* NaNCO (R3m), (0001)-plane biaxial strain: +2%: r2SCAN meta-GGA lattice strain Δd/d_0 of the (0001) planes -0.907 %
* AlBNP (P3m1), (0001)-plane biaxial strain: +2.4%: DFT (PBEsol) lattice strain Δd/d_0 of the (0001) planes -0.731 %
* sudburyite (PdSb) (P63/mmc), +2% biaxial strain in the (0001) plane: DFT (PBEsol) lattice strain Δd/d_0 of the (0001) planes -1.977 %
* InGaN2 (R-3m), (0001)-plane biaxial strain: -1%: DFT (PBEsol) lattice strain Δd/d_0 of the (0001) planes 0.470 %
* ZnSiN2 (zinc silicon nitride) (R3m), (0001)-plane biaxial strain: -3%: DFT (PBEsol) lattice strain Δd/d_0 of the (0001) planes 1.608 %
* 2H-SiC (P63mc), +1.5% biaxial strain in the (0001) plane: DFT (PBEsol) lattice strain Δd/d_0 of the (0001) planes -0.294 %
* delafossite AgInO2 (R-3m), +3% biaxial strain in the (0001) plane: DFT (PBEsol) lattice strain Δd/d_0 of the (0001) planes -1.680 %
* MgZnO2 (P3m1), (0001)-plane biaxial strain: -1.5%: DFT (PBEsol) lattice strain Δd/d_0 of the (0001) planes 1.659 %
* Ba2NH (R-3m), +1% biaxial strain in the (0001) plane: DFT (PBEsol) lattice strain Δd/d_0 of the (0001) planes -0.747 %
* NaInSe2 (R-3m), +3.6% biaxial strain in the (0001) plane: DFT (PBEsol) lattice strain Δd/d_0 of the (0001) planes -2.720 %
* SiGe (P-6m2), (0001)-plane biaxial strain: +1.2%: r2SCAN meta-GGA lattice strain Δd/d_0 of the (0001) planes -0.286 %
* InAlP2 (P3m1), (0001)-plane biaxial strain: +1.6%: DFT (PBEsol) lattice strain Δd/d_0 of the (0001) planes -0.823 %
* C (carbon) (R-3m), (0001)-plane biaxial strain: -3%: rev-vdW-DF2 lattice strain Δd/d_0 of the (0001) planes -0.787 %
* NaN3 (R-3m), -0.8% biaxial strain in the (0001) plane: r2SCAN meta-GGA lattice strain Δd/d_0 of the (0001) planes 0.334 %
* InAlN2 (R3m), (0001)-plane biaxial strain: -1.6%: DFT (PBEsol) lattice strain Δd/d_0 of the (0001) planes 0.827 %
* HfSiC2 (R3m), (0001)-plane biaxial strain: -0.5%: DFT (PBEsol) lattice strain Δd/d_0 of the (0001) planes 0.266 %
* alpha-sodium cobalt oxide, (0001)-plane biaxial strain: -0.5%: r2SCAN meta-GGA lattice strain Δd/d_0 of the (0001) planes 0.342 %
* lithium niobite (LiNbO2), (0001)-plane biaxial strain: +1.5%: DFT (PBEsol) lattice strain Δd/d_0 of the (0001) planes -0.506 %
* GaAl2N3 (P3m1), (0001)-plane biaxial strain: -1%: DFT (PBEsol) lattice strain Δd/d_0 of the (0001) planes 0.418 %
* AlB2-type yttrium diboride, (0001)-plane biaxial strain: -2.4%: DFT (PBEsol) lattice strain Δd/d_0 of the (0001) planes 1.228 %
* wurtzite zinc(II) sulfide (P6_3mc), (0001)-plane biaxial strain: +0.75%: DFT (PBEsol) lattice strain Δd/d_0 of the (0001) planes -0.462 %
* TiSi2C3 (P3m1), (0001)-plane biaxial strain: +1.5%: DFT (PBEsol) lattice strain Δd/d_0 of the (0001) planes -0.663 %
* β-molybdenum diboride (R-3m), (0001)-plane biaxial strain: +0.5%: DFT (PBEsol) lattice strain Δd/d_0 of the (0001) planes -0.244 %
* alpha-titanium, (0001)-plane biaxial strain: +0.8%: DFT (PBEsol) lattice strain Δd/d_0 of the (0001) planes -0.698 %